compound	space group	functional	result
HfNiSi (hafnium nickel silicide)	Pnma	r2SCAN	magnitude of C_Q(Ni) 8.22 MHz; highest ν_NQR(Ni) 4.67 MHz; Si-site V_zz 2.53 ×10²¹ V/m²; EFG asymmetry (Si) 0.02
NbRhGe (niobium rhodium germanide)	P-6m2	r2SCAN	Bader partial charge averaged over Nb sites 1.17 e; Bader partial charge averaged over Rh sites -0.86 e; Bader partial charge averaged over Ge sites -0.31 e
Na5CoO2Te	P4/mmm	r2SCAN	average volume per atom 20.4 A^3/atom
Y-Ir-Pd-Ga compound Y2IrPdGa4	Amm2	r2SCAN	K_0 110 GPa
Na2U2SiO8F2	I41/amd	r2SCAN	closest Si–O contact distance 1.62 Å; closest U–O contact distance 1.82 Å; closest U–F contact distance 2.21 Å; closest Na–F contact distance 2.30 Å
Li4BiMnO6	C2	r²SCAN+U	hull distance 88 meV/atom; mass per unit volume 5.47 g/cm^3; formation energy with SOC -1.836 eV/atom
Y-Ni-Zn-Ga compound Y2Ni4ZnGa3	P-4m2	r2SCAN	yttrium 4d density of states at the Fermi energy per eV per yttrium atom 0.79; nickel 3d density of states at the Fermi energy per eV per nickel atom 0.54; zinc 3d density of states at the Fermi energy per eV per zinc atom 0.017; gallium 4s density of states at the Fermi energy per eV per gallium atom 0.056; gallium 4p density of states at the Fermi energy per eV per gallium atom 0.52
Y-In-Ga compound Y6InGa2	Immm	r2SCAN	DOS(E_F) 0.50 per eV per atom
Li2FeSnO4 (lithium iron tin oxide)	C2/c	HSE06	calculated direct band gap 2.11 eV; calculated fundamental gap including spin–orbit effects 2.11 eV
Zn2Mn(PO4)2	P-1	r²SCAN+U	density of states effective mass for electrons 0.29 m_0; effective density of states in the conduction band at room temperature 4e+18 per cm³; energy separation to the next conduction band of the same spin 1.33 eV; energy offset to the CBM of the other spin channel 0.06 eV; hole effective mass 6.3 m_0; m_h* (DOS) 5.7 m_0
Zr2PdPtCu2Al2	P-4m2	r2SCAN	zirconium 4d density of states at the Fermi energy per eV per zirconium atom 0.71; palladium 4d density of states at the Fermi energy per eV per palladium atom 0.14; platinum 5d density of states at the Fermi energy per eV per platinum atom 0.24; copper 3d density of states at the Fermi energy per eV per copper atom 0.16; aluminum 3p density of states at the Fermi energy per eV per aluminum atom 0.28
Hf-Rh compound Hf2Rh	I4/mmm	r2SCAN	reflectance dip wavelength 420 nm; minimum reflectance of the dip 47 %
CrNi4Ru	C2/m	r2SCAN	average volume per atom 11.3 A^3/atom
NiPdF6	Fm-3m	r²SCAN+U	density of states effective mass for electrons 2.6 m_0; effective density of states in the conduction band at room temperature 1.1e+20 per cm³; energy separation to the next conduction band of the same spin 0.45 eV; hole effective mass 12 m_0; m_h* (DOS) 30 m_0; effective valence band density of states (300 K) 4.1e+21 per cm³
Tl2Zn(H2P2O7)2·2H2O	P-1	r2SCAN	m_e* (11° from [11−1]) 0.82 m_0; m_e* (22° from [1−1−1]) 1.1 m_0; m_e* (8° from [101]) 1.6 m_0
Sr4NTe2	I4/mmm	r²SCAN+rVV10	DOS(E_F) 0.40 per eV per atom